Calculated properties

orthorhombic-I hafnium dioxide | HSE06 | computed band gap E_g 5.97 eV; vs measured: HfO2 (phase not stated): band gap 5.8 eV